At the DFT-PBE level, ordered Sn0.2Si0.8C (P3m1) (-2% [0001] uniaxial strain) shows a strain energy per atom of 6.855 meV per atom and a uniaxial stress (tension positive) of -9.413 GPa.
According to Stillinger-Weber (force field), Cd4 S3 Se2 Zn1 (R3m) (+0.8% isotropic strain within the (0001) plane) has a strain energy per atom of 1.340 meV per atom and an average in-plane normal stress (+ tensile, − compressive) of 1.071 GPa.
At the MACE-MPA-0+D3(BJ) (machine-learned potential) level, GaAl3As4 (Pm) (+2.25% shear strain between [001] and [100]) shows a strain energy per atom of 0.980 meV per atom and a shear stress of 0.609 GPa.
At the PBE+D3 level, β-InSe (+1.6% isotropic strain within the (0001) plane) shows a strain energy per atom of 3.270 meV per atom and an average in-plane normal stress (+ tensile, − compressive) of 0.994 GPa.